{"formula": "gaseous IrCp(CO)2", "case": "name: dicarbonyl(cyclopentadienyl)iridium", "xc": "PBE0-D3(BJ)//ωB97X-D3(BJ)", "remark": "not checked against measurements", "vertical ionization energy [eV]": 7.66, "first adiabatic ionization energy [eV]": 7.45, "adiabatic electron affinity [eV]": 0.25, "vertical photodetachment energy of the anion [eV]": 1.31}
{"formula": "(001)-oriented polar orthorhombic Hf0.5Zr0.5O2 (space group Pca2_1) between short-circuited (110)-oriented tungsten electrodes", "case": "8 cation planes thick, ordered alloy, bcc W strained to fit the film, abrupt single-domain model, polarization counted from cubic fluorite, with 1/2 O removed for each outermost cation at its top interface, polarized away from the top interface, planes counted from the interface that the polarization points away from", "xc": "r²SCAN+rVV10", "remark": "not checked against measurements", "out-of-plane polar displacement of cations relative to anions in cation layer 2 [Å]": 0.29, "out-of-plane polar displacement of cations relative to anions in cation layer 3 [Å]": 0.31, "out-of-plane polar displacement of cations relative to anions in cation layer 4 [Å]": 0.31, "out-of-plane polar displacement of cations relative to anions in cation layer 5 [Å]": 0.31, "out-of-plane polar displacement of cations relative to anions in cation layer 6 [Å]": 0.32, "out-of-plane polar displacement of cations relative to anions in cation layer 7 [Å]": 0.32}
{"formula": "Si(100)-(2×1), with one F on each dimer atom", "case": "etch step (*Si)SiF3 + HF(g) → *SiH + SiF4(g) (HF breaking the last Si-Si back bond; once the site has reacted with 2 F2; Ge in place of one of the site's Si neighbours), 1.18 nm² cell", "xc": "transition-state theory on ωB97M-V//r²SCAN+rVV10", "remark": "r2SCAN+rVV10 missed its lab check on barriers", "log10 of the rate per vacant site in s⁻¹ for barrier crossing from the gas phase, 1 Torr and 25 °C": -18.6, "log10 of the rate per vacant site in s⁻¹ for barrier crossing from the gas phase, 1 Torr and 250 °C": -9.7, "log10 of the rate per vacant site in s⁻¹ for barrier crossing from the gas phase, 1 Torr and 600 °C": -4.9, "log10 of the rate constant (s⁻¹) from the adsorbed state at 25 °C": -14.1, "log10 of the rate constant (s⁻¹) from the adsorbed state at 250 °C": -3.3, "log10 of the rate constant (s⁻¹) from the adsorbed state at 600 °C": 2.4}
{"formula": "surface decomposition of SiClCH3* to SiCH3* + Cl* on the Si termination of TaSi2(10-12)", "xc": "RPBE//rev-vdW-DF2", "activation energy (Ea) relative to the adsorbed reactant state [eV]": 0.53}
{"formula": "gas-phase reaction Hf(NMe2) → Hf + NMe2", "xc": "r²SCAN-D4//PBE0-D3(BJ)", "remark": "not checked against measurements; spin-orbit coupling is treated only roughly", "bond dissociation enthalpy at 298 K [kJ/mol]": 334.0}
{"formula": "gas-phase dissociative ionization e⁻ + Zn(allyl)Me → Zn(allyl) + CH3⁺ + 2 e⁻", "xc": "PBE0-D3(BJ)//ωB97X-D3(BJ)", "remark": "not checked against measurements", "thermochemical onset at 0 K [eV]": 12.90}
{"formula": "gas-phase reaction SiMe3(NH2) → SiMe2(NH2) + Me", "xc": "a collision-limit estimate on ωB97M(2)//PBE0-D3(BJ)", "remark": "not checked against measurements", "upper-bound log10 k(p→∞) at 200 °C, with k in s⁻¹": -24.4, "upper-bound log10 k(p→∞) at 300 °C, with k in s⁻¹": -17.0, "upper-bound log10 k(p→∞) at 400 °C, with k in s⁻¹": -11.7}
{"formula": "amorphous Si3N4 film surface with NH2 and NH site densities of 4.3 and 4.3 nm⁻², respectively", "case": "reaction [C2H4S2]H* + MoCl5 → [C2H4S2]MoCl4* + HCl at a full inhibitor layer of 1,2-ethanedithiol (bound by ethanedithiol + NH2* → C2H5S2* + NH3; 3.4 per nm²), less one molecule per cell,, 1.16 nm² cell, gas at 10 Pa", "xc": "transition-state theory on rev-vdW-DF2//r²SCAN+rVV10", "remark": "not checked against measurements; its edge-sharing tetrahedra may be unusually reactive; one patch of a glass that a learned potential made; the reference layer relaxed to a lower form; the slab has a lower form; with estimated vibrations", "log10 of the net rate per site in s⁻¹ at 250 °C, ignoring competing reactions": 3.9, "log10 of the net rate per site in s⁻¹ at 400 °C, ignoring competing reactions": 3.1, "log10 of the net rate per site in s⁻¹ at 550 °C, ignoring competing reactions": 2.5}
{"formula": "gas-phase dissociative ionization e⁻ + SnH2(py) → SnH2 + pyridine⁺ + 2 e⁻", "case": "py: pyridine", "xc": "B2GP-PLYP-D3(BJ)//ωB97X-D3(BJ)", "remark": "not checked against measurements", "thermochemical onset at 0 K [eV]": 10.12}
{"formula": "fragmentation of an isolated SiH(OH) molecule into SiH⁻ and OH upon electron attachment", "xc": "CCSD(T)//ωB97X-D3(BJ)", "remark": "not checked against measurements", "thermochemical onset at 0 K [eV]": 3.88}
{"formula": "surface reaction Al(C2H5)Cl* → Al(C2H5)* + Cl* on the Al-terminated γ-TiAl(110) surface", "xc": "optB88-vdW//rev-vdW-DF2", "remark": "this method puts whole depositions too far uphill", "ΔEr (each adsorbed species calculated separately) [eV]": 0.16}
{"formula": "AlMe2Cl adsorbed on bare α-MoO3(010)", "case": "coverage 0.77 per nm², intact", "xc": "r²SCAN+rVV10", "remark": "the gap nearly closes, so it's sensitive to the cell and method; at best metastable, as a reacted form is lower in r2SCAN+rVV10", "shortest bond from adsorbate Al to surface O [Å]": 1.91, "largest change in Al-Cl bond length on adsorption [Å]": 0.048, "largest change in Al-C bond length on adsorption [Å]": 0.024}
{"formula": "thermally driven ALD of Ru on Ru(0001) with ruthenium 2,4-pentanedionate, Ru(C5H7O2)3, followed by SiH4", "case": "doses: 10 Pa for 2 s then 100 Pa for 10 s, with 5 s purges, acac: acetylacetonate", "xc": "a mean-field microkinetic model on rev-vdW-DF2 (worse than guessing on published processes)", "remark": "this model missed its lab check; the model has no sink for the precursor's carbon, so any that stays limits growth; no growth of Ru, with solid Ru2Si3 favoured; that may be false, as this functional puts deposition too far uphill; not yet steady", "net GPC (Ru, 100 °C) [atoms/nm²]": 0.00}
{"formula": "bare RuAl(110) surface", "case": "surface Ru atom (bonded to 6 Al and 4 Ru, and to C of the adsorbate; 0.1 Å above the adsorbate-free surface's top heavy atom) beside reacted COS (split into CO (on Ru) and S (on Al and Ru)), coverage 1.00 per nm²", "xc": "r²SCAN ΔSCF on r²SCAN+rVV10 geometries", "remark": "its lab check passed, but had no case like this; its calibration, in a metal, may not carry over; other products may be lower", "Ru 3d5/2 BE (vs. EF, one-point calibration to experiment) [eV]": 279.27}
{"formula": "gaseous HfCp2(OtBu)2", "xc": "PBE0-D3(BJ)", "shortest Hf–C bond distance between the central atom and a ligand [Å]": 2.550, "r_max(Hf–C), central atom to ligand [Å]": 2.570, "interatomic distance between the central hafnium atom and the oxygen atom of the ligand [Å]": 1.927, "intrinsic atomic orbital charge on the central Hf [e]": 1.42, "QTAIM atomic charge q(Hf) at the central atom [e]": 2.46}
{"formula": "electron-impact ion-pair formation from gas-phase Fe(CO)3 producing Fe(CO)2⁻ and CO⁺", "xc": "B2GP-PLYP-D3(BJ)//ωB97X-D3(BJ)", "remark": "not checked against measurements; spin-contaminated; a ground state's spin is unsure", "thermochemical onset at 0 K [eV]": 15.22}